Simulation summary

Crystal	Space group	Functional	Result
SbPSO₇	P1, no. 1	DFT (r2SCAN)	volume 16.2 Å³/atom
BaNi₂Zn₃Al₆	P6/mmm, no. 191	DFT-PBEsol	phonon-limited resistivity at 300 K along the best direction 14.29 μΩ cm; ratio of the highest to the lowest resistivity by direction 2.33; phonon-limited resistivity at 77 K by Ziman's formula 3.64 μΩ cm; rise of the phonon-limited resistivity with temperature at 300 K 0.37 % per K; Drude lifetime of the electrons at 300 K 12.8 fs; plasma energy in PBEsol 4.07 eV